DFT results

At the r2SCAN-L level, Ga substituting for Si in HfSn2SiO8 in I-4m2 (1 in 4) (remark: doubtful: it includes the strain energy of another functional's geometry) shows a substitution energy of 4.99 eV.

At the r²SCAN level, As on the Te site (site 3 of 5) in Ge7S2Te5 in #8 (sublattice concentration 1/15) shows a substitution energy of 0.56 eV.

According to WC, Ni on the Al site in AuAl in #140 (sublattice concentration 1/16) (remark: doubtful: it includes the strain energy of another functional's geometry) has a substitution energy of 1.62 eV.

At the GGA-PBEsol level, Pd on the Nb site in NbAu2 in #191 (sublattice concentration 1/9) (remark: doubtful) shows a substitution energy of 1.07 eV.

At the SOGGA level, Mo on the Nb site (site 1 of 3) in Nb3WSi2C6 in #156 (sublattice concentration 1/9) (remark: doubtful: it includes the strain energy of another functional's geometry) shows a substitution energy of 0.71 eV.

According to GGA-PBEsol, Fe on the Mo site in MoNi5 in #216 (sublattice concentration 1/4) has a substitution energy of 1.04 eV.

According to SevenNet-l3i5 (machine-learned potential), O substituting for F in Rb2NaTiF6 in Fm-3m (1 in 24) has a substitution energy of 0.12 eV.

At the r²SCAN level, In on the Sn site in BaAu2Sn in #194 (sublattice concentration 1/8) shows a substitution energy of -0.09 eV.

According to r2SCAN+SOC, Ir on the Nb site in a sheet of PdNb2Te6 (sublattice concentration 1/6) (remark: doubtful: it includes the strain energy of another functional's geometry) has a substitution energy of 1.93 eV.

According to r2SCAN+SOC, Sb on the Ge site in TiIrGe in #190 (sublattice concentration 1/12) (remark: doubtful: it includes the strain energy of another functional's geometry) has a substitution energy of 0.64 eV.

At the r2SCAN+D3(BJ) level, vanadium on the Zr site (site 1 of 2) in Zr2InAl in #119 (sublattice concentration 1/18) shows a substitution energy of 1.33 eV.

At the PET-OMat-S (machine-learned potential) level, Te substituting for Sb in Th3Sb4 in I-43d (1 in 16) shows a substitution energy of -0.53 eV.